{"formula": "TaScC₂", "sg": "P6₃/mmc, No. 194", "case": "-1% biaxial strain in the (11-20) plane", "xc": "PET-OMat-S (machine-learned potential)", "energy relative to the unstrained cell [meV/atom]": 3.166, "mean in-plane stress, positive in tension [GPa]": -4.358}
{"formula": "TaVO4", "sg": "Cmmm", "case": "on the lattice of TaNbO4", "xc": "DFT (PBE)", "net magnetic moment [μB/atom]": 0.31}